| Formula | Symmetry | Theory | Shear modulus [GPa] | Young's modulus [GPa] | Poisson ratio | Density [g/cm³] | Hydrostatic bulk modulus [GPa] | Universal anisotropy index | experiment |
|---|---|---|---|---|---|---|---|---|---|
| RhPd2Pt2 | C2/m | r2SCAN | 79.6 | 213 | 0.34 | 15.7 | 221 | 1.1 | - |
| Mg5Si3 | I4/mcm | r2SCAN | 24.0 | 63.2 | 0.32 | 2.21 | 55.5 | 1.3 | - |
| Ca2Pt3AlSi4 | P-4m2 | r2SCAN | 44.2 | 119 | 0.34 | 7.65 | 125 | 0.27 | - |
| Eu2FeH6 | Fm-3m | r2SCAN | 36.2 | 90.3 | 0.25 | 6.34 | 59.8 | 0.14 | - |
| Ta5Mo4Au | P4/mmm | r2SCAN | 68.5 | 187 | 0.36 | 14.6 | 229 | 0.24 | - |
| AgSn4(PO4)6 | P-1 | r2SCAN | 35.4 | 90.3 | 0.28 | 4.14 | 64.8 | 2.7 | - |
| SnP2Se6 | R3 | r²SCAN+rVV10 | 15.4 | 37.3 | 0.21 | 4.64 | 19.2 | 2.7 | - |
| FeTiTaO6 | P42nm | r²SCAN+U | 109 | 281 | 0.29 | 6.44 | 224 | 1.3 | - |
| La2MgAu4Al3 | P-4m2 | r2SCAN | 30.7 | 83.0 | 0.35 | 9.11 | 92.5 | 0.39 | - |
| YScMg6 | P-6m2 | r2SCAN | 21.2 | 54.7 | 0.29 | 2.42 | 43.8 | 0.45 | - |
| V3Te | Pm-3n | r2SCAN | 107 | 270 | 0.26 | 8.00 | 191 | 0.13 | - |
| FeIr3 | Pmmm | r2SCAN | 156 | 399 | 0.28 | 19.1 | 306 | 0.56 | FeIr3 (chengdeite, Pm-3m): density 19.3 g/cm³ (X-ray density) |
| ErNi2B2C | I4/mmm | r2SCAN | 82.7 | 218 | 0.32 | 8.34 | 200 | 0.52 | - |
| Zr2Pd2CuAuIn2 | P-4m2 | r2SCAN | 36.0 | 99.7 | 0.38 | 10.3 | 142 | 4.1 | - |
| BaAgO2 | P4/mmm | r2SCAN | 50.6 | 129 | 0.28 | 6.87 | 90.2 | 0.71 | - |
| Mn3AlC2 | P63/mmc | r2SCAN | 118 | 289 | 0.23 | 5.69 | 177 | 0.11 | - |